{"compound": "ZnInGaO4", "space_group": "R3m", "system": "H on O's site, ordered model, (1 Ga + 3 Zn)-coordinated O site, charge +1", "method": "HSE06 hybrid DFT", "shortest H–Zn distance around H (×3) [Å]": 1.92, "H–Zn stretching force constant for the 3 nearest Zn neighbors [eV/Å²]": -0.1, "nearest-neighbor H–Ga distance [Å]": 2.66, "radial force constant of the shortest H–Ga pair [eV/Å²]": -0.5}